Computed values

formula	case	functional	minimum N-Mo internuclear distance [angstrom]	Bader charge q$_B$ of the N impurity [e]	extra boundary-normal displacement of the grains compared with the clean boundary (positive = expansion) [angstrom]
N at the Σ5 (310)[001] symmetric tilt grain boundary in bcc Mo	interstitial, 1.27 solute atoms per nm²	r2SCAN	2.11	-1.49	0.03